Simulation summary

Calculations on an O atom (bonded to 3 In; 2.55 Å from the defect) at interstitial H (charge -1; as a hydroxyl; nearest metals Zn at 2.3 Å, Zn at 2.6 Å, In at 2.9 Å, In at 3.0 Å and In at 3.3 Å) in a-InGaZnO₄ at a low density of 5.24 g/cm³ with HSE06 on r2SCAN geometries (remark: such values missed their lab check; a learned potential made the glass; metals trap two of the electrons, and in HSE06 such forms are almost never as stable as charge +1; the sign means little, as η is near 1) yield an oxygen-17 quadrupolar coupling C_Q of 4.85 MHz.